Computed values

[r²SCAN+rVV10] Si(100)-(2×1):Cl with Cl–Si–Si–Cl dimers, surface Si atom (bonded to Cl and 2 Si, and to O of the adsorbate; 1.9 Å below the adsorbate-free surface's top heavy atom; one of 2 alike) beside reacted N2O (split into N2 (with no bond to the surface) and O (on Si)), θ = 0.85 nm⁻² (remark: other products may be lower): bonded Si–Cl distance = 2.04 Å, Si-Si bond distance = 2.35 Å, Si–O bond length to the adsorbate = 1.64 Å